{"formula": "BaMgZnV2O8", "sg": "Iba2", "xc": "r2SCAN meta-GGA", "magnitude of e²qQ/h at the Mg site [MHz]": 4.14, "frequency of the uppermost Mg NQR line [MHz]": 1.18, "electric field gradient (EFG) V_zz at zinc nuclei [×10²¹ V/m²]": -2.43, "quadrupole asymmetry parameter for zinc": 0.50, "magnitude of e²qQ/h at the Zn site [MHz]": 7.18, "frequency of the uppermost Zn NQR line [MHz]": 2.06}